Calculated properties

single W atom adsorbed on the Pt(111) surface at 1/4 ML I coverage; PBEsol (remark: the added element's arrangement is assumed); d(ad–Pt), shortest, most stable site: 2.33 angstrom; perpendicular height over the clean surface's highest atom, in the most favorable site: -0.40 angstrom; Bader charge in the most favourable adsorption site: 1.22 e; abs(μ_spin) on the adatom (Hirshfeld, lowest site): 0.00 μ_B